{"compound": "Si0.5Ge0.5(100)-2×1 with one H saturating the dangling bond of each dimer atom", "system": "etch step (*Si)Ge(OH)3 + H2O(g) → *SiH + Ge(OH)4(g) (H2O breaking the last Ge-Si back bond; once the site has reacted with 2 H2O), initial d(Ge-O) = 1.78, 1.79, 1.80 Å and d(Ge-Si) = 2.39 Å at the reacting Ge, 2.39 Å bond broken, cell area 1.22 nm²", "method": "rev-vdW-DF2//r2SCAN+rVV10", "remark": "not checked against measurements; one random arrangement of the alloy", "adsorption energy of the pre-reaction complex (negative if exothermic) [eV]": -0.45}
{"compound": "N3≡Ga• dangling bond near the SiO2/GaN(1-100) interface", "system": "0.7 Å into the GaN from interface 2, total charge 0, reaction: Ga• + H2O → Ga-OH + H", "method": "HSE06", "remark": "one path at one site in one model; the end was held apart, and is no minimum; a doubtful saddle; no saddle lies above both ends; not checked against measurements", "reverse activation energy [eV]": 0.00}
{"compound": "baddeleyite-type HfO2", "system": "Pd replacing Hf, charge state +2, total spin 1, approximate point group C1", "method": "PBEsol on HSE06 geometries", "integrated spin density summed over all Hf sites [electrons]": -0.05, "integrated spin density summed over all O sites [electrons]": 1.90, "integrated spin density summed over all Pd sites [electrons]": 0.15}
{"compound": "a free-standing (100) film of 6 cation layers cut from non-polar orthorhombic (Pbcn) Hf0.5Zr0.5O2", "system": "indexed on a 4.9 × 5.7 × 5.2 Å cell, Hf and Zr in alternate planes, with 1 HF taken up on each face per 30 Å² cell", "method": "LDA on r2SCAN+rVV10 geometries", "remark": "not checked against measurements; sensitive to the arrangement of H", "abs. face-to-face vacuum-level offset [eV]": 0.01}
{"compound": "Cu at the Σ5 (210)[001] symmetric tilt grain boundary in bcc W", "system": "one solute atom per 0.90 nm²", "method": "r2SCAN", "remark": "not checked against measurements", "surface segregation energy from a substitutional site in bulk W, solute at its most stable site on either fracture surface (negative if bound) [eV]": -2.46}
{"compound": "O_i point defect near the interface of a-ZrO2 on a-Al2O3", "system": "3.2 Å deep in the amorphous ZrO2 measured from interface #2, number of bonds: 2 to O for charge +2 e, 3 to Zr for charge -2 e", "method": "r2SCAN", "remark": "one site in one model; a metastable level in HSE06; the glass itself may hold the carrier; the defect moves or rebonds away from this site; its depth differs with its charge; the same calculation in HSE06 missed its lab check", "Et − Ev (-1/-2), a-ZrO2 [eV]": 0.98}
{"compound": "AlP", "space_group": "No. 216", "system": "sheared along [-1-12] on (111), cell otherwise free to relax", "method": "r2SCAN", "remark": "past the first instability in r2SCAN", "ε⊥ (normal to the slip plane) at shear strain γ = 28% [%]": 2.5, "ε⊥ (normal to the slip plane) at shear strain γ = 31.5% [%]": 3.1, "ε⊥ (normal to the slip plane) at shear strain γ = 32.9% [%]": 3.3, "ε⊥ (normal to the slip plane) at shear strain γ = 35% [%]": 3.5, "ε⊥ (normal to the slip plane) at shear strain γ = 38.5% [%]": 3.4}
{"compound": "O vacancy with added 2 F near the interface of amorphous Al2O3 on SnO(001)", "system": "1.1 Å into the a-Al2O3 from interface 1", "method": "r2SCAN+rVV10", "remark": "one site in one model; not checked against measurements", "ΔE_rxn for passivation at EF = (EC + EV)/2 of SnO (molecular F2 reservoir, negative = exothermic) [eV]": -11.27, "passivation reaction energy (negative if exothermic) from 2 HF, releasing H2 (Fermi level at mid-gap of SnO) [eV]": -5.64}
{"compound": "Mo", "space_group": "Im-3m", "system": "solute Bi on the (110) surface, unreconstructed, with the step along [1-11], on the vicinal (5 4 -1) surface with terraces 11.5 Å wide, one Bi per 8.1 Å of step, relative to Bi in place of a top-layer Mo atom in the terrace's middle", "method": "RPBE on rescaled PBEsol geometries", "remark": "not checked against measurements", "E_site (solute replacing Mo at the step edge) [eV]": -0.56, "site energy E_site as an adatom attached to the step edge (bulk reference for the extra host Mo atom) [eV]": -0.60, "terrace adatom site energy E_site (bulk reference for the extra host Mo atom) [eV]": -0.13}
{"compound": "detachment of the hexafluoroacetylacetonato ligand from Rh(hfac)(CO)2 to form Rh(CO)2 on Rh(111) (reactant and both products adsorbed)", "system": "hfac: hexafluoroacetylacetonate", "method": "harmonic transition-state theory on r2SCAN+rVV10//rev-vdW-DF2", "remark": "the same calculation in rev-vdW-DF2 missed its lab check on barriers; a ligand is bound by another atom than usual; the slab's lower magnetic state isn't used", "log10 of the reverse rate coefficient in s⁻¹ per surface site at 300 °C, for unit coverages of the reacting species": 6.1}
{"compound": "Si2N2O", "space_group": "No. 36", "system": "B replacing Si paired with an O vacancy, most stable geometry for each charge state", "method": "HSE06", "remark": "not checked against measurements", "(0/−1) CTL above the VBM [eV]": 3.88, "pressure coefficient of the (0/-1) charge transition level with respect to the valence band edge [meV/GPa]": 3, "linear pressure coefficient of E_CBM − ε(0/-1) [meV/GPa]": 54}
{"compound": "amorphous In-Ga-Zn oxide (In:Ga:Zn = 3:1:2)", "system": "In atom (with a share of the trapped electrons; neighbours O at 2.09, 2.14 and 2.19 Å; nearest metal Ga at 3.04 Å; 4.76 Å from the defect) at an O vacancy holding one H (charge -1; as H on metal; the missing O was bonded to 1 In and 2 Zn; nearest metals Zn at 1.8 Å, Zn at 2.0 Å, In at 2.1 Å, In at 3.3 Å and Ga at 3.4 Å)", "method": "LAK ΔSCF on r2SCAN geometries", "remark": "not checked against measurements; a learned potential made the glass; it may ionize in a larger cell; metals trap two of the electrons, and in HSE06 such forms are almost never as stable as charge +1; without the cell's charged background, about 0.2 eV higher per unit of positive charge", "In 3d binding energy relative to the average for indium in the defect-free film [eV]": -0.83}